Simulation summary

amorphous InGaZnO4 quenched at 270 K/ps, In atom (bonded to 6 O; 3.80 Å from the defect) at interstitial H (charge +1; as a hydroxyl; nearest metals Ga at 2.3 Å, Ga at 2.5 Å, In at 3.2 Å, Ga at 3.4 Å and In at 3.5 Å) by HSE06 on r²SCAN geometries (remark: such values missed their lab check, which had only other elements; a learned potential made the glass; includes a lasting rearrangement of the glass) → QCC C_Q for In-115 -146 MHz